[DFT-HSE06] Pb7S2Se2Te3 (P-1, triclinic), neutral antisite Pb on the Se sublattice, periodic cell with 28 atoms: theoretical maximum gap around the Fermi energy = 0.303 eV, theoretical energy gap between occupied and unoccupied states = 0.000 eV
[r2SCAN+rVV10] ordered Pb3CdSe0.5Te3.5 (Pm, monoclinic), neutral O interstitial defect, periodic cell with 32 atoms: theoretical maximum gap around the Fermi energy = 0.634 eV, theoretical energy gap between occupied and unoccupied states = 0.634 eV
[r2SCAN0] MoHfSb4 (Cm, monoclinic) (remark: doubtful): theoretical maximum gap around the Fermi energy = 0.834 eV, theoretical energy gap between occupied and unoccupied states = 0.834 eV
[DFT-HSE06] ilmenite-type LiNbO3 (R-3), Y substituting for Nb, 1 in 8: theoretical maximum gap around the Fermi energy = 5.164 eV, theoretical energy gap between occupied and unoccupied states = 5.164 eV [expt.: undoped LiNbO3 (R3c): band gap = 4.0 eV (approximate)]
[HISS] VLiF6 (C2/m, monoclinic), O-on-F substitution (site 2 of 2), with 4.17% oxygen (remark: doubtful): theoretical maximum gap around the Fermi energy = 4.201 eV
[DFT-HSE06] AlLaO3 (Imma, orthorhombic), In-on-Al substitution, site fraction 1/12: theoretical maximum gap around the Fermi energy = 5.295 eV, theoretical energy gap between occupied and unoccupied states = 5.295 eV [expt.: undoped AlLaO3 (perovskite, R-3c): band gap = 5.6 eV]
[DFT (LDA)] TaLaBa2O6 (R-3, rhombohedral), Cs-on-Ba substitution, with 25% cesium: theoretical maximum gap around the Fermi energy = 3.689 eV, theoretical energy gap between occupied and unoccupied states = 0.000 eV
[GFN1-xTB (tight binding)] Ge2Si9C (Cm, monoclinic): theoretical maximum gap around the Fermi energy = 0.204 eV, theoretical energy gap between occupied and unoccupied states = 0.204 eV